According to r2SCAN with spin–orbit coupling, SiO2 (C2/m) has a valence spin splitting of 0.00 meV, a valence spin splitting coefficient α of 0.00 eV Å, a conduction spin splitting of 0.00 meV and a conduction spin splitting coefficient α of 0.00 eV Å. According to r2SCAN with spin–orbit coupling, In₂BiCsBr₆ (R3) has a valence spin splitting of 45 meV, a valence spin splitting coefficient α of 0.50 eV Å and a conduction spin splitting of 310 meV.